Simulation summary

## LiPtTlZr [F-43m]
HSE06 results
calculated band gap: 1.29 eV

## Al2GaP2Sb [I-4m2]
HSE06 results
calculated band gap: 1.63 eV